Computed values

a free-standing (101) film of 2 cation layers cut from tetragonal (P42/nmc) Hf0.5Zr0.5O2, indexed on a 3.6 × 3.6 × 5.2 Å cell, Hf and Zr in alternate planes, with 4 × (O replaced by 2 F) on each face per 45 Å² cell | HSE06 on r²SCAN+rVV10 geometries (remark: not checked against measurements; the film left that phase as it relaxed, and what it became depends on the search; the k-mesh can miss a band edge) | ionisation energy (face with the higher vacuum level): 10.70 eV | ionisation energy (face with the lower vacuum level): 10.66 eV | electron affinity (face with the higher vacuum level): 4.19 eV | electron affinity (face with the lower vacuum level): 4.15 eV
freestanding ZrO₂ membrane with (111) faces and 6 cation layers, derived from the monoclinic P21/c polymorph, bare, doped with 2 N for O and 1 O vacancy per 49 Å² cell, dopants in the second cation layer | r²SCAN+rVV10 (remark: not checked against measurements; includes a lasting rearrangement of the host; includes a move of the O vacancy to the surface; the k-mesh can miss a band edge) | ionisation energy (face near the dopants): 6.27 eV | ionisation energy (far face): 6.96 eV | electron affinity (face near the dopants): 2.48 eV | electron affinity (far face): 3.17 eV | calculated band gap (counting any surface states): 3.79 eV
self-standing CeO₂(100) film of 6 cationic layers derived from the bulk Fm-3m fluorite structure, clean film held at +2% biaxial lattice strain | HSE06 on r²SCAN+rVV10 geometries (remark: not checked against measurements; the k-mesh can miss a band edge) | ionisation energy (mean of both faces): 7.79 eV | electron affinity (mean of both faces): 4.75 eV | calculated band gap (counting any surface states): 3.04 eV